First-principles data

When a Si-on-Pb substitution in clausthalite (PbSe) (dopant-favourable growth limit, (Δμ_Si, Δμ_Pb) = (0, -0.52) eV with respect to the elements) is calculated with r2SCAN+rVV10 with HSE06 band edges (remark: not checked against measurements), the E_f(q = +2, EF = E_VBM) is 0.53 eV, the E_f(q = +1, EF = E_VBM) is 1.21 eV, the E_f(q = 0, EF = E_VBM) is 1.38 eV and the midgap formation energy is 1.25 eV. When an As dangling bond (backed by two Ga) with O in place of the As near the interface of Al2O3 on As-terminated GaAs(001) (0.7 Å into the GaAs from its upper (001) interface with Al₂O₃, arsenic-terminated (interface 1)) is calculated with r²SCAN (remark: one site in one model; not checked against measurements), the passivation reaction energy (negative if exothermic) exchanging atoms with O2 molecules and grey As (Fermi level at mid-gap of GaAs) is -1.91 eV. When the 19 O atoms (those within 4 Å of the defect) at an O vacancy with one H 3.6 Å away (charge -1; as H on metal; the missing O was bonded to 3 In and 1 Zn; the metals nearest to the vacant site are In at 1.7 Å, In at 2.0 Å, In at 2.3 Å, In at 3.5 Å and In at 3.9 Å) in amorphous oxide with a metal composition of In:Ga:Zn = 10:1:1 is calculated with r²SCAN (remark: not checked against measurements; a learned potential made the glass; it may ionize in a larger cell; metals trap two of the electrons, and in HSE06 such forms are almost never as stable as charge +1; without the cell's charged background, about 0.2 eV higher per unit of positive charge), the average O 1s XPS binding-energy shift (initial-state approximation, referenced to the same atoms without the defect) is -0.01 eV. When the W interstitial in monoclinic HfO₂ (space group P2₁/c) (net magnetization 1 μB (q = +1), 0 μB (q = 0)) is calculated with DD-r2SCAN (remark: the spin is unsure; such values missed their lab check), the emission linewidth at 0 K for electron capture by the +1 charge state is 0.44 eV.